{"formula": "SiMe3Cl adsorbed on bare amorphous HfO2", "case": "molecular adsorption, coverage 0.84 nm⁻²", "xc": "r²SCAN+rVV10", "remark": "one small patch, and a learned potential made the glass; at best metastable, as a reacted form is lower in r2SCAN+rVV10", "shortest bond from adsorbate Cl to surface Hf [Å]": 2.67, "largest change in Si-Cl bond length on adsorption [Å]": 0.089, "largest change in Si-C bond length on adsorption [Å]": -0.015}